DFT results

At the PBEsol level, orthorhombic Na₂Li₄AsSb [Pmm2, no. 25] shows a lowest optical phonon at the zone centre (negative if imaginary) of 77.02 cm⁻¹.
According to HSE06, tetragonal Al₃N₂P [I4̄m2, no. 119] (at the lattice parameters of Ga₃N₂P) has a lowest optical phonon at the zone centre (negative if imaginary) of 189.0 cm⁻¹.
At the PBEsol level, monoclinic CaCu₂SiSe₂Te₂ [C2, no. 5] (remark: doubtful: it relaxed to a cell whose proportions differ from the given one's by over 8%) shows a lowest optical phonon at the zone centre (negative if imaginary) of 44.95 cm⁻¹, a mean electronic relative permittivity of 11.08 and a long-wavelength refractive index (mean over directions) of 3.329.
According to r2SCAN, TlLaTe2 [R3m] has a lowest optical phonon at the zone centre (negative if imaginary) of 39.21 cm⁻¹, a mean lattice thermal conductivity at 300 K of 0.592 W/(m K), a lattice thermal conductivity across the c axis at 300 K of 0.692 W/(m K), a lattice thermal conductivity along the c axis at 300 K of 0.393 W/(m K) and a mean lattice thermal conductivity at 300 K with a single isotope of each element of 0.593 W/(m K).